Simulation summary

r2SCAN-D4//PBE0-D3(BJ) predicts that the gas-phase reaction FeCpI(CO)2 → FeCp(CO)2 + I has a bond strength as the dissociation enthalpy at T = 298 K of 195.3 kJ mol⁻¹. ωB97M-V//PBE0-D3(BJ) predicts that the gas-phase reaction Sn(tfac)2 → Sn(tfac) + tfac (tfac: trifluoroacetylacetonato) (remark: not checked against measurements) has a bond strength as the dissociation enthalpy at T = 298 K of 372.1 kJ mol⁻¹, a Gibbs energy change on reaction at 298 K and 1 bar of 304 kJ mol⁻¹, a Gibbs energy change on reaction at 500 K and 1 bar of 257 kJ mol⁻¹ and a Gibbs energy change on reaction at 700 K and 1 bar of 209 kJ mol⁻¹. CCSD(T)//PBE0-D3(BJ) gives the gas-phase reaction InCl2(NH2) → InCl2 + NH2 (remark: not checked against measurements) a bond strength as the dissociation enthalpy at T = 298 K of 289.5 kJ mol⁻¹. ωB97M-V//PBE0-D3(BJ) predicts that the gas-phase reaction MoO2I2 → MoOI2 + O (remark: not checked against measurements; unsure, as CCSD(T) disagrees) has a bond strength as the dissociation enthalpy at T = 298 K of 553.7 kJ mol⁻¹, a Gibbs energy change on reaction at 298 K and 1 bar of 506 kJ mol⁻¹, a Gibbs energy change on reaction at 500 K and 1 bar of 475 kJ mol⁻¹ and a Gibbs energy change on reaction at 700 K and 1 bar of 443 kJ mol⁻¹. PBE0-D3(BJ) predicts that the gas-phase reaction AuCl(PF3) → AuCl + PF3 (remark: this method missed its lab check) has a bond strength as the dissociation enthalpy at T = 298 K of 229.4 kJ mol⁻¹ and a reaction entropy ΔS_r (298 K, 1 bar) of 161 J/(mol K). CCSD(T)//PBE0-D3(BJ) predicts that the gas-phase reaction B(NMe2)2(OH) → B(NMe2)(OH) + NMe2 (remark: not checked against measurements) has a bond strength as the dissociation enthalpy at T = 298 K of 457.9 kJ mol⁻¹. PBE0-D3(BJ) gives the gas-phase reaction Ti(C5Me5)(NEt2)3 → Ti(C5Me5)(NEt2)2 + NEt2 (remark: not checked against measurements) a bond strength as the dissociation enthalpy at T = 298 K of 223.0 kJ mol⁻¹ and a reaction entropy ΔS_r (298 K, 1 bar) of 254 J/(mol K). ωB97M(2)//PBE0-D3(BJ) predicts that the gas-phase reaction Ti(NH2)3(NMe2) → Ti(NH2)2(NMe2) + NH2 (remark: not checked against measurements) has a bond strength as the dissociation enthalpy at T = 298 K of 367.4 kJ mol⁻¹. CCSD(T)//PBE0-D3(BJ) gives the gas-phase reaction W(SiMe3)F5 → WF5 + SiMe3 (remark: not checked against measurements) a bond strength as the dissociation enthalpy at T = 298 K of 192.6 kJ mol⁻¹. CCSD(T)//PBE0-D3(BJ) gives the gas-phase reaction GaH3(AsH3) → GaH3 + AsH3 a bond strength as the dissociation enthalpy at T = 298 K of 37.2 kJ mol⁻¹. PBE0-D3(BJ) gives the gas-phase reaction Ga(CF3)Cl2 → Ga(CF3)Cl + Cl (remark: not checked against measurements) a bond strength as the dissociation enthalpy at T = 298 K of 404.0 kJ mol⁻¹ and a reaction entropy ΔS_r (298 K, 1 bar) of 130 J/(mol K). PBE0-D3(BJ) gives the gas-phase reaction B(NEtMe)3 → B(NEtMe)2 + NEtMe (remark: not checked against measurements) a bond strength as the dissociation enthalpy at T = 298 K of 432.2 kJ mol⁻¹ and a reaction entropy ΔS_r (298 K, 1 bar) of 224 J/(mol K).